[r2SCAN on PBEsol geometries] molybdenum silicide (MoSi₂) (I4/mmm), anti-site disordering, Bragg–Williams order parameter 0.90, with 1 for perfect order and 0 for complete disorder, initialized ferromagnetically (remark: this functional tends to overestimate metals' moments; relaxed without spin): average local moment magnitude = 0.00 μB, max. abs. site magnetic moment = 0.38 μB
[r2SCAN on PBEsol geometries] nickel silicide (Ni₃Si) (Pm-3m), Si lattice sites left vacant at random, defect site fraction 5.8/100 overall, 23% on Si sites, spin-polarized with FM initial guess (remark: this functional tends to overestimate metals' moments): average local moment magnitude = 0.24 μB, max. abs. site magnetic moment = 0.80 μB
[LDA on PBEsol geometries] TiSi (Pnma), antisite disorder, long-range order parameter 0.50, where 1 is ordered and 0 random, begun with parallel moments (remark: the lattice partly rebuilt itself on relaxing; a cell changed shape, which a film might not allow; relaxed without spin): average local moment magnitude = 0.00 μB, max. abs. site magnetic moment = 0.00 μB
[LDA on PBEsol geometries] intermetallic Al₃V (I4/mmm), anti-site disordering, D022 structure, Bragg-Williams order parameter 0.00 (1 = perfect order, 0 = random), initialized ferromagnetically (remark: a cell changed shape, which a film might not allow): average local moment magnitude = 0.00 μB, max. abs. site magnetic moment = 0.01 μB
[r2SCAN on PBEsol geometries] intermetallic OsAl (Pm-3m), anti-site disordering, Bragg–Williams order parameter 0.00, with 1 for perfect order and 0 for complete disorder, initialized ferromagnetically (remark: the lattice partly rebuilt itself on relaxing; a cell changed shape, which a film might not allow; this functional tends to overestimate metals' moments; relaxed without spin): average local moment magnitude = 0.00 μB, max. abs. site magnetic moment = 0.07 μB
[r2SCAN on PBEsol geometries] CoAl (Pm-3m), randomly placed interstitial O atoms, 11.8 per 100 lattice sites, begun with parallel moments (remark: some moments ended antiparallel, which may not be the lowest order; the interstitials may not be on their most stable site; not fully relaxed; this functional tends to overestimate metals' moments): average local moment magnitude = 0.26 μB, max. abs. site magnetic moment = 1.45 μB
[DFT (PBEsol)] cobalt silicide (Co₂Si) (Pnma), Si lattice sites left vacant at random, defect site fraction 3.1/100 overall, 9% on Si sites, spin-polarized with FM initial guess (remark: any ferromagnetism of this host is weak, and may not be real): average local moment magnitude = 0.31 μB, max. abs. site magnetic moment = 1.35 μB
[r2SCAN on PBEsol geometries] titanium silicide (Ti₅Si₃) (P6₃/mcm), Ti lattice sites left vacant at random, defect site fraction 6.2/100 overall, 10% on Ti sites, spin-polarized with FM initial guess (remark: some moments ended antiparallel, which may not be the lowest order; this functional tends to overestimate metals' moments; relaxed without spin): average local moment magnitude = 0.03 μB, max. abs. site magnetic moment = 0.47 μB
[r2SCAN on PBEsol geometries] intermetallic NiAl (Pm-3m), random substitution of aluminum by niobium, defect site fraction 2.8/100 overall, 6% on Al sites, spin-polarized with FM initial guess (remark: this functional tends to overestimate metals' moments): average local moment magnitude = 0.00 μB, max. abs. site magnetic moment = 0.34 μB